Computed values

triclinic Mo$_2$V$_2$S$_7$Se (P1), Br on the S site (site 1 of 7), 1 of 14 replaced by MS-PBEl -> electronic density of states near the Fermi level (within about 0.4 eV) 0.412 states/eV per atom
PdCoGe (P-62m) by HISS (remark: not the ground state) -> electronic density of states near the Fermi level (within about 0.4 eV) 0.284 states/eV per atom, spin polarisation near the Fermi level 6.35 %, max. atomic spin moment m$_s$ 1.962 μ_B
orthorhombic Ba$_5$In$_2$Sn (Fmmm) by GGA-PBEsol -> electronic density of states near the Fermi level (within about 0.4 eV) 1.083 states/eV per atom
tetragonal Au$_2$CuIn$_2$Sn (P$\bar{4}$m2) by r2SCAN+SOC -> electronic density of states near the Fermi level (within about 0.4 eV) 0.359 states/eV per atom
cubic LiCu$_3$MnSe$_4$ (P$\bar{4}$3m) by r²SCAN (remark: doubtful: the k-mesh, or the interpolation on it, may be too coarse) -> electronic density of states near the Fermi level (within about 0.4 eV) 0.496 states/eV per atom
HfTi3N4 (I4/mmm), neutral N vacancy (next to 2 Hf and 4 Ti), 32-atom cell by GGA-PBEsol -> electronic density of states near the Fermi level (within about 0.4 eV) 0.421 states/eV per atom
tetragonal Ta$_4$V$_3$Rh (P4/mmm) by HSE -> electronic density of states near the Fermi level (within about 0.4 eV) 0.863 states/eV per atom
rhombohedral V$_3$Mo$_2$ (R$\bar{3}$m), neutral vanadium-on-Mo antisite defect, periodic cell with 35 atoms by GGA-PBEsol -> electronic density of states near the Fermi level (within about 0.4 eV) 1.017 states/eV per atom
perovskite GdTiO$_3$ by PBEsol+U+SOC -> electronic density of states near the Fermi level (within about 0.4 eV) 0.447 states/eV per atom, max. atomic spin moment m$_s$ 6.811 μ_B, magnitude of the largest atomic orbital magnetic moment 0.009 μ_B
A15 V$_3$Au (Pm$\bar{3}$n), Na on the Au site, 1 of 8 replaced by r²SCAN -> electronic density of states near the Fermi level (within about 0.4 eV) 1.317 states/eV per atom
monoclinic La$_2$AgSi (P2$_1$/m), neutral La-on-Ag antisite defect, periodic cell with 32 atoms by HSE -> electronic density of states near the Fermi level (within about 0.4 eV) 0.725 states/eV per atom
hexagonal Nb$_4$ZnAlC$_2$ (P$\bar{6}$m2) by HSE12s -> electronic density of states near the Fermi level (within about 0.4 eV) 0.367 states/eV per atom
tetragonal YIr$_4$Ge$_6$ (I$\bar{4}$2m) by GGA-PBEsol -> electronic density of states near the Fermi level (within about 0.4 eV) 0.313 states/eV per atom, G$_H$ 71.99 GPa, E$_{Hill}$ 189.1 GPa, elastic constant C$_{11}$ 290.3 GPa, elastic constant C$_{12}$ 98.64 GPa, elastic constant C$_{13}$ 109.3 GPa
tetragonal SrPt$_4$Ge$_2$ (P4$_2$/mnm), neutral vacant Ge site, periodic cell with 28 atoms by r²SCAN -> electronic density of states near the Fermi level (within about 0.4 eV) 0.376 states/eV per atom
monoclinic Sn$_2$Ge$_7$C$_3$ (Cm), P on the C site (site 2 of 3), 1 of 9 replaced by HSE -> electronic density of states near the Fermi level (within about 0.4 eV) 0.070 states/eV per atom
tetragonal NbMo$_{11}$Al$_4$ (I$\bar{4}$2m), neutral Nb-on-Mo antisite defect (site 3 of 3), periodic cell with 32 atoms by vdW-DF3-opt1 (remark: doubtful: the average over energy may be far from the value at the Fermi level itself, and can even change the other way) -> electronic density of states near the Fermi level (within about 0.4 eV) 0.430 states/eV per atom
hexagonal Ti$_4$GaAlN$_2$ (P$\bar{6}$m2) by LDA -> electronic density of states near the Fermi level (within about 0.4 eV) 0.441 states/eV per atom
ScCoP (P31m), neutral Co vacancy, 27-atom cell by rMS-RPBEl -> electronic density of states near the Fermi level (within about 0.4 eV) 0.339 states/eV per atom, spin polarisation near the Fermi level -22.61 %, net spin magnetization integrated over the cell 8.144 μ_B, max. atomic spin moment m$_s$ 1.178 μ_B
tetragonal Ti$_3$Pd$_5$ (P4/mmm), Hf on the Pd site (next to 9 Pd and 5 Ti), 1 of 20 replaced by r2SCAN+SOC -> electronic density of states near the Fermi level (within about 0.4 eV) 0.838 states/eV per atom
orthorhombic SnGe$_5$ (Pmm2) by r2SCAN+SOC -> electronic density of states near the Fermi level (within about 0.4 eV) 0.038 states/eV per atom
monoclinic Y$_2$AuP$_2$O (C2/m), F on the O site, 1 of 6 replaced by HSE12 -> electronic density of states near the Fermi level (within about 0.4 eV) 0.119 states/eV per atom
orthorhombic Ca$_6$Ir$_6$AlGa$_2$ (Immm) by r²SCAN -> electronic density of states near the Fermi level (within about 0.4 eV) 0.453 states/eV per atom, energy of mixing ΔE$_{mix}$ (reference states: Ca$_2$Ir$_2$Ga and Ca$_2$Ir$_2$Al, both in space group Immm) -0.128 meV/atom
cubic MgRh$_2$ (Fd$\bar{3}$m), Pb on the Mg site, 6.25% Pb doping by r²SCAN -> electronic density of states near the Fermi level (within about 0.4 eV) 0.940 states/eV per atom
Mg2Rh5NiB2 (P4/mbm) by LDA -> electronic density of states near the Fermi level (within about 0.4 eV) 0.713 states/eV per atom, spin polarisation near the Fermi level -22.00 %, max. atomic spin moment m$_s$ 0.616 μ_B